Calculated properties

Within DD-PBE0 on HSE06 geometries, the (V(N) + H(i)) complex in beta-Si3N4 (charge -3, spin 1/2, on the N site with 3 Si at a mean 1.74 Å, about Cs symmetry, nucleus: N with 3 Si at 1.71 to 1.83 Å, 3.63 Å from the atom with the most spin, mean of 2 alike) is found to have an isotropic ¹⁴N hfcc of 34.0 MHz, a ¹⁴N dipolar HFCC A_dip (A∥ = A_iso + 2A_dip) of 1.32 MHz, a ¹⁴N nuclear quadrupole coupling constant of -2.29 MHz and a Voronoi atomic spin population ρ of 0.045 electrons.